According to HSE, N on O's site next to S on O's site in wurtzite ZnO (P63mc) (charge 0, spin 1/2, about Cs symmetry, nucleus: Zn with 3 O at 1.96 Å and 1 S at 2.29 Å, 5.22 Å from the atom with the most spin) has a CQ(⁶⁷Zn) of 13.6 MHz, an asymmetry parameter η of 0.14, a spin-up minus spin-down electron count in the atom's Voronoi cell of 0.014 electrons, a s-projected spin magnetization within the atom's PAW sphere of 0.001 electrons, a l = 1 component of the spin population in the atom's PAW sphere of 0.005 electrons and a d-orbital spin population in the atom's PAW sphere of 0.004 electrons.
According to transition-state theory on r2SCAN+rVV10 with RPBE's prefactor, Ta/Ni(100), single adatom at a close-packed step (remark: this method missed its lab check on barriers; the adatom is metastable, as it's lower once it enters or rearranges the surface) has a k_terrace per path for hopping (T = 25 °C) of 8.4e-06 s⁻¹, a k_terrace per path for hopping (T = 100 °C) of 0.027 s⁻¹, a k_terrace per path for hopping (T = 250 °C) of 270 s⁻¹ and a k_terrace per path for hopping (T = 400 °C) of 44000 s⁻¹.
At the PBEsol on HSE06 geometries level, the Al-Sr pair (Al_La–Sr_La) in hexagonal La₂O₃ (P3̄m1) (charge 0, spin 1/2, about C1 symmetry, nucleus: La with 7 O at 2.33 to 2.70 Å, 2.63 Å from the atom with the most spin) (remark: a lower, rearranged state exists; the isotropic part lacks core polarization) shows a ¹³⁹La isotropic hyperfine coupling constant of -11.6 MHz and a ¹³⁹La dipolar hyperfine term A_dip (A∥ = A_iso + 2A_dip) of 24.3 MHz.
At the r2SCAN with HSE06 band edges level, Li on Sr's site in Aurivillius-phase SrBi2Ta2O9 (Cmc21) (with the pure elements as reservoirs) (remark: not checked against measurements) shows a formation energy with the Fermi level at midgap of 3.97 eV and a preferred defect charge q with the electron chemical potential at mid-gap of -1 e.
At the HSE level, vacant O site near the boundary between Al₂O₃ and GaN(0001) (1.1 Å into the amorphous Al2O3 from interface 2, the N face, (000-1), of GaN against Al2O3) (remark: one site in one model; one charge is only metastable; the defect moves or rebonds away from this site; a lower structure may be missing; this method missed its lab check) shows a thermodynamic charge transition level ε(+2/+1) referenced to the GaN valence band maximum of 4.74 eV.
According to r2SCAN with semicore states, an O atom (bonded to 3 In and 1 Ga at 2.06 to 2.34 Å) in amorphous In-Ga-O with In:Ga = 2:1 (defect-free, quenched sample 5) (remark: such values missed their lab check; a learned potential made the glass) has a C_Q(¹⁷O) of 1.61 MHz.
At the HSE level, an interstitial Cu atom in diamond cubic Si (Fd3̄m) (charge 0, spin 1/2, about Td symmetry, nucleus: Si with 4 Si at 2.36 Å, 4.69 Å from the atom with the most spin, mean of 4 alike) (remark: probably depends on the cell's size; the isotropic part lacks core polarization) shows an eigenvalue of A(²⁹Si) closest to zero of -25.4 MHz, a ²⁹Si hyperfine parameter A2 (principal values ordered by magnitude) of -25.4 MHz and a largest-magnitude principal value of the ²⁹Si hyperfine tensor of -26.4 MHz.
According to HSE, Si on Hf's site next to W on Hf's site in monoclinic HfO2 (P21/c) (charge -1, spin 1/2, about C1 symmetry, nucleus: Hf with 7 O at 2.05 to 2.26 Å, 3.37 Å from the atom with the most spin) (remark: may be spin-contaminated) has a spin-up minus spin-down electron count in the atom's Voronoi cell of 0.005 electrons, a s-projected spin magnetization within the atom's PAW sphere of 0.001 electrons and a d-orbital spin population in the atom's PAW sphere of 0.004 electrons.
According to HSE06 ΔSCF on r2SCAN+rVV10 geometries, a surface Mg atom (bonded to 5 O, and to Al of the adsorbate; 0.1 Å below the adsorbate-free surface's top heavy atom; one of 2 alike) beside the adsorbed product of the step AlMe3 → AlMe2* + Me* on clean MgO(100) surface (coverage 0.71 per nm²) (remark: its lab check passed, but had no case like this; its calibration, in a metal, may not carry over; the product may have lower forms) has a Mg 2p3/2 core-level binding energy (CLBE, from the surface's pre-adsorption vacuum level, aligned to one measured peak) of 53.62 eV.
At the r²SCAN level, an O atom (bonded to 3 In; 2.55 Å from the defect) at an O vacancy with one H 2.3 Å away (charge -1; as H on metal; the missing O was bonded to 4 In; the metals nearest to the vacant site are Ga at 1.6 Å, In at 2.2 Å, In at 2.3 Å, In at 2.6 Å and In at 3.7 Å) in amorphous In-Ga-O with In:Ga = 3:1 (remark: such values missed their lab check; a learned potential made the glass; it may ionize in a larger cell; metals trap two of the electrons, and in HSE06 such forms are almost never as stable as charge +1) shows a C_Q(¹⁷O) of 4.82 MHz and an electric field gradient asymmetry parameter of 0.81.
At the RPBE level, MgAl₂O₄ (Fd3̄m) (spinel structure, in shear on (111) along [1-10], other stresses relaxed) (remark: the same calculation in r2SCAN missed its lab check; in r2SCAN an instability sets in before the peak) shows a theoretical strength in shear τth (first local maximum of the Cauchy stress) of 14.7 GPa.
At the r²SCAN level, a Zn atom (bonded to 3 O; 3.61 Å from the defect) at an O vacancy (charge 0; the missing O was bonded to 4 Zn; nearest metals Zn at 1.6 Å, Zn at 1.7 Å, Zn at 1.7 Å, Zn at 2.0 Å and Zn at 3.1 Å) in amorphous Ga-Zn oxide (Ga:Zn = 1:5) (remark: such values missed their lab check; a learned potential made the glass) shows a C_Q (e²qQ/h) of ⁶⁷Zn of 51.7 MHz and an electric field gradient asymmetry parameter of 0.27.
According to rev-vdW-DF2, an ordered monolayer of the silanetriol C8H20O3Si (O-H* + R-Si(OH)3 → O-Si(OH)2R* + H2O, R = octyl) on hydroxylated α-Al₂O₃(11̄02) (terminal OH: 4.1 per nm², bridging OH: 4.1 per nm²) (4.11 molecules per nm², 1 per cell) (remark: not checked against measurements; the silanes aren't cross-linked; protons moved, so the layer isn't quite the equation's product) has an average reaction energy per adsorbate (uncoated surface and gas as reference, negative = favourable) of -2.33 eV and a SAM formation energy per area vs the unfunctionalized surface and gas-phase precursor (favorable when negative) of -9.6 eV/nm².
At the PBEsol at r2SCAN's lattice level, the Al-H pair (Al_Zn–Hᵢ) in ZnTe (F4̄3m) (charge 0, C3v symmetry) shows an Al-H bond distance at the defect in the 64-site cell with one k-point of 1.635 angstrom.
At the rev-vdW-DF2 level, the band of the twist of CH2 bonded to C and Ru (mixed with the C-C stretch of CH bonded to two C and Pt; bend of CH bonded to two C and Pt; one mode per cell) at the reacting site after the step Pt(MeCp)Me3 → C9H15Pt* + H* (Pt(MeCp)Me3 dissociates at a C-H bond of the ring's methyl) on Ru(0001) covered by a quarter monolayer of hcp-hollow O in a (2×2) structure (1.0 nm² cell) (remark: not checked against measurements; the product may have lower forms) shows an absolute IR intensity A per cell (E-field perpendicular to the surface) of 0.0 km/mol.
According to HSE, a Rh-on-Ga substitution in InGaZnO₄ (P2/m) (Ga and Zn ordered in rows, charge 0, spin 1, about Cs symmetry, nucleus: O with 1 Rh at 2.01 Å and 3 In at 2.21 to 2.24 Å, 2.01 Å from the atom with the most spin) has a ¹⁷O A-tensor eigenvalue of smallest magnitude of -2.24 MHz, a ¹⁷O principal hyperfine coupling constant (middle by magnitude) of 2.54 MHz, an oxygen-17 hyperfine interaction tensor eigenvalue farthest from zero of -3.04 MHz and a core spin-polarisation contribution to A_iso(¹⁷O) of 0.03 MHz.
According to r²SCAN, an O atom (bonded to 1 In, 2 Ga and 1 Zn; 3.21 Å from the defect) at an O vacancy (charge 0; the missing O was bonded to 1 In and 2 Ga; nearest metals Ga at 1.6 Å, Ga at 1.6 Å, In at 2.9 Å, Ga at 3.1 Å and Zn at 3.1 Å) in amorphous In-Ga-Zn oxide (In:Ga:Zn = 1:2:1) (remark: such values missed their lab check; a learned potential made the glass) has a C_Q(¹⁷O) of 1.52 MHz and an electric field gradient asymmetry parameter of 0.78.
At the HSE level, interstitial O near the interface of amorphous HfO2 on amorphous InGaZn4O7 (0.3 Å into the amorphous HfO2 from interface 2, bonded to 1 O at charge +2, bonded to 1 Hf + 1 In + 1 Zn at charge -2) (remark: one site in one model; its depth differs with its charge; this method missed its lab check) shows an isotropic hyperfine coupling constant A_iso of the 17O nucleus with the most spin density, charge state +1 of -49.2 MHz.
At the r2SCAN+rVV10 level, the etch step (*O)SiF(CH3)2 + HF(g) + NH3(g) → *OH + NH3(g) + SiF2(CH3)2(g) (HF breaking the last Si-O back bond, with NH3 as the proton's relay) on (101) surface of α-cristobalite SiO₂ with a single-silanol density of 4.9 nm⁻² (1.63 nm² cell) shows an outward dipole difference per cell, μ_final − μ_initial, between the surfaces after and before the step, with any gaseous product desorbed of -0.34 e Å.
According to ωB97M-V/SMD//B3LYP-D4, the Ge–O bond-breaking reaction in acid hydrolysis of SiGe oxide with H₃O⁺(aq), modeled by the GeF₃-OSiH₃ cluster (3 further explicit waters, etchant at 1 mol/L, associative path) (remark: this method missed its lab check) has an electronic energy ΔE of the fourth reaction intermediate (adduct) referenced to infinitely separated reactants of -76.7 kJ/mol, an electronic energy ΔE of transition state 5 (Ge–O scission) with respect to the free reactants of -36.8 kJ/mol and an electronic energy change from the isolated reactants to the product complex of -81.0 kJ/mol.
According to optB88-vdW on rev-vdW-DF2 geometries, an ordered monolayer of the carboxylic acid C12H22O2 (R-COOH → RCOO* + ½ H2, R = undec-10-enyl) on (111) face of bare gold (5.49 molecules per nm², 2 per cell) (remark: not checked against measurements; noisy by about 0.05 eV; without the herringbone reconstruction) has a work function Φ of the uncoated substrate of 5.49 eV.
According to HSE, the C-vacancy pair (C_O–V_O) in β-Ga₂O₃ (on the O site with 4 Ga neighbours at a mean 2.01 Å and the O site with 3 Ga neighbours at a mean 1.87 Å, net spin 0 μB at charge +2 and 1 μB at charge +1, in a metastable form at charge +1) (remark: one charge is never the lowest (negative U); one vibration describes it poorly; from an extrapolated curve; such barriers missed their lab check, and real ones can be far lower) has an electron capture barrier Eb (classical, CCD, initial charge state q = +2) of 0.37 eV and a Marcus electron-capture barrier, q = +2 of 0.20 eV.
According to PBE0-D3(BJ)/SMD//B3LYP-D4 with no outer waters and a literature proton hydration energy, the loss of H⁺ from [Zn(C₂H₃N₃)₂(H₂O)₄]²⁺ to form [Zn(C₂H₂N₃)(C₂H₃N₃)(H₂O)₄]⁺ in aqueous solution (ligand, in any protonation state: 1,2,4-triazole) (remark: the same calculation in ωB97M-V/SMD missed its lab check; the method's mean absolute error on like measurements is 4.1 log units) has an acid ionization constant (pK_a) at 25 °C of 6.8.
At the rev-vdW-DF2 level, BN (P63/mmc) (layered hexagonal structure, in shear on (10-10) along [-12-10], other stresses relaxed) shows a true (Cauchy) shear stress when sheared by 1.4% of 4.78 GPa.